First-principles data

[PET-OMAD-S (machine-learned potential)] ScTi6Ta [P-6m2]: lowest q = 0 optical phonon frequency ν_opt (minus sign if imaginary) = 70.33 1/cm
[Tersoff (force field)] hexagonal-diamond germanium: lowest q = 0 optical phonon frequency ν_opt (minus sign if imaginary) = 111.0 1/cm
[DFT-PBE] cubic STO [Pm-3m]: lowest q = 0 optical phonon frequency ν_opt (minus sign if imaginary) = -119.5 1/cm
[RPBE] AlGaCO [R3m]: lowest q = 0 optical phonon frequency ν_opt (minus sign if imaginary) = 140.2 1/cm
[DFT-PBEsol] gamma-lithium metaborate, under uniaxial strain of -1.5% in the [001] direction (remark: doubtful: the pseudopotential, basis or grid may have caused an error): lowest q = 0 optical phonon frequency ν_opt (minus sign if imaginary) = 287.6 1/cm
[DFT-PBEsol] L12 AuCu3 [Pm-3m]: lowest q = 0 optical phonon frequency ν_opt (minus sign if imaginary) = 125.5 1/cm
[DFT-PBEsol] monoclinic nickel diphosphide, biaxially strained by +0.8% in the (100) plane: lowest q = 0 optical phonon frequency ν_opt (minus sign if imaginary) = 100.5 1/cm
[DFT-PBEsol] GaBP2 [R3m], biaxially strained by -3% in the (0001) plane: lowest q = 0 optical phonon frequency ν_opt (minus sign if imaginary) = 119.5 1/cm
[PET-MAD-S 1.6 (machine-learned potential)] TaSnS4, sheet: lowest q = 0 optical phonon frequency ν_opt (minus sign if imaginary) = 42.75 1/cm
[DFT-PBEsol] hexagonal diamond Si [P63/mmc], -0.75% biaxial strain in the (0001) plane: lowest q = 0 optical phonon frequency ν_opt (minus sign if imaginary) = 93.76 1/cm
[PET-OMAD-S (machine-learned potential)] ordered Hg0.5Zn0.5Se [R3m]: lowest q = 0 optical phonon frequency ν_opt (minus sign if imaginary) = 31.54 1/cm
[DFT-PBE] CaGe2 (calcium digermanide) [P-3m1]: lowest q = 0 optical phonon frequency ν_opt (minus sign if imaginary) = 141.6 1/cm
[DFT-PBE] anatase (titanium dioxide), uniaxially strained by +2% along [110], zero transverse strain: lowest q = 0 optical phonon frequency ν_opt (minus sign if imaginary) = 75.52 1/cm
[DFT-PBE] Ba2CaTeO6 [I4/m]: lowest q = 0 optical phonon frequency ν_opt (minus sign if imaginary) = 14.48 1/cm, orientationally averaged electronic relative permittivity εr,∞ = 3.943, direction-averaged n(0) = 1.986, Δn (ne − no) = 0.008
[PET-MAD-S 1.6 (machine-learned potential)] Cs2TeBrF6 [Fm-3m]: lowest q = 0 optical phonon frequency ν_opt (minus sign if imaginary) = -72.52 1/cm
[rigid-ion Morse (force field)] MgScAlO4 [R3m], under an applied pressure of 4 GPa: lowest q = 0 optical phonon frequency ν_opt (minus sign if imaginary) = 149.0 1/cm
[DFT-r2SCAN] La2SbF2Cl [P4mm]: lowest q = 0 optical phonon frequency ν_opt (minus sign if imaginary) = 59.43 1/cm
[DFT-PBE] InHF2 [P4/mmm] (remark: doubtful): lowest q = 0 optical phonon frequency ν_opt (minus sign if imaginary) = 49.16 1/cm
[PET-OMat-S (machine-learned potential)] CuZn2ScSe4 [I-42m]: lowest q = 0 optical phonon frequency ν_opt (minus sign if imaginary) = 61.88 1/cm
[DFT-PBEsol] Sr2TiNbO6 [P4/mmm], biaxially strained by -1.5% in the (001) plane: lowest q = 0 optical phonon frequency ν_opt (minus sign if imaginary) = -119.2 1/cm
[PET-OMAD-S (machine-learned potential)] WC-type molybdenum phosphide: lowest q = 0 optical phonon frequency ν_opt (minus sign if imaginary) = 395.2 1/cm
[revPBE] NiAg [P-6m2]: lowest q = 0 optical phonon frequency ν_opt (minus sign if imaginary) = 95.45 1/cm
[WC] C15 ScAl2, +4.5% (001) biaxial strain, out-of-plane dimension fixed: lowest q = 0 optical phonon frequency ν_opt (minus sign if imaginary) = 131.3 1/cm
[PET-OMat-S (machine-learned potential)] KAg2BN2 [I4/mmm]: lowest q = 0 optical phonon frequency ν_opt (minus sign if imaginary) = -34.30 1/cm